Formula; Symmetry; Case; Theory; Remark; Result
TaWGeSi3; P4mm; -; DFT (LDA); -; density of states within about 0.4 eV of the Fermi level 0.242 states/eV per atom
ordered Cu5Sn0.5Ge0.5; C2/m; at 3 GPa; BLYP; -; density of states within about 0.4 eV of the Fermi level 0.277 states/eV per atom
LiMgAu2; Cmmm; -; DFT (PBEsol); doubtful: it relaxed to a cell whose proportions differ from the given one's by over 8%; "density of states within about 0.4 eV of the Fermi level 0.268 states/eV per atom; highest zone-centre vibration of the computed cell 385.1 cm⁻¹"
YLuZnIn; I4/mmm; -; hybrid DFT (HSE06); -; "density of states within about 0.4 eV of the Fermi level 0.476 states/eV per atom; shear modulus (Hill average) 38.93 GPa; Young's modulus (Hill average) 96.99 GPa; highest zone-centre vibration of the computed cell 173.6 cm⁻¹; energy of mixing from Y2ZnIn and Lu2ZnIn in the P4/mmm structure -1.437 meV/atom; Poisson's ratio (Hill average) 0.246"
Sr3Hf2TiPt6; Cmmm; -; OFR2; -; "density of states within about 0.4 eV of the Fermi level 0.576 states/eV per atom; energy of mixing from SrHfPt2 and SrTiPt2 in the P4/mmm structure 3.543 meV/atom"
HfTe; P4/nmm; -; DFT (r2SCAN); -; density of states within about 0.4 eV of the Fermi level 0.592 states/eV per atom
Ru2CuPtO8; Immm; -1.5% biaxial strain in the (100) plane; DFT (PBEsol); -; "density of states within about 0.4 eV of the Fermi level 0.618 states/eV per atom; energy relative to the unstrained cell 4.575 meV/atom; mean in-plane stress, positive in tension -4.917 GPa"
TaSeS; P2/m; on the lattice of PtSeS; SCAN+rVV10; -; density of states within about 0.4 eV of the Fermi level 0.594 states/eV per atom